According to r2SCAN, Na2ICl (space group R-3m) has a magnetic moment per atom of 0.00 μ_B/atom.